DFT-PBEsol predicts that grain-boundary diffusion of Pd along the Σ11 (113)[11̄0] symmetric tilt boundary of fcc Ir (remark: the same calculation in r2SCAN missed its lab check) has a migration barrier of the pair of substitutional Pd and a vacancy on Ir sites (along [1-10]) of 1.44 eV and a migration barrier of the pair of substitutional Pd and a vacancy on Ir sites (along [33-2]) of 2.61 eV.